{"compound": "Sc(0001) on top of LaScO3(001)", "method": "r2SCAN+rVV10", "separation between the metal and substrate slabs [Å]": 1.33}
{"compound": "Al(111) on top of zinc blende-type SiC(110)", "method": "r2SCAN+rVV10", "separation between the metal and substrate slabs [Å]": 2.11}
{"compound": "Pt(001) on top of LaAlO3(10−14)", "method": "r2SCAN+rVV10", "separation between the metal and substrate slabs [Å]": 1.61}
{"compound": "Mg(0001) on C(111) (diamond structure)", "method": "r2SCAN+rVV10", "separation between the metal and substrate slabs [Å]": 2.04}
{"compound": "TiN(001) on top of tetragonal zirconia-type ZrO2(001)", "method": "r2SCAN+rVV10", "separation between the metal and substrate slabs [Å]": 1.99}
{"compound": "CuZn(110) on top of corundum-type Ga2O3(01−12)", "method": "r2SCAN+rVV10", "separation between the metal and substrate slabs [Å]": 1.75}
{"compound": "Ag(001) on Ta2O5(111) (B-type pentoxide structure)", "method": "r2SCAN+rVV10", "separation between the metal and substrate slabs [Å]": 2.04}
{"compound": "Ru(0001) on top of YTaO4(010)", "method": "r2SCAN+rVV10", "separation between the metal and substrate slabs [Å]": 2.09}
{"compound": "Au(001) on top of WO3(001)", "method": "r2SCAN+rVV10", "separation between the metal and substrate slabs [Å]": 1.90}
{"compound": "W(110) on top of CaWO4(112)", "method": "r2SCAN+rVV10", "remark": "the interface didn't stay intact", "separation between the metal and substrate slabs [Å]": 1.14}
{"compound": "Ni(111) on top of AlF3(01−12)", "method": "r2SCAN+rVV10", "separation between the metal and substrate slabs [Å]": 2.06}
{"compound": "Ag(111) on top of BaF2(110)", "method": "r2SCAN+rVV10", "separation between the metal and substrate slabs [Å]": 2.92}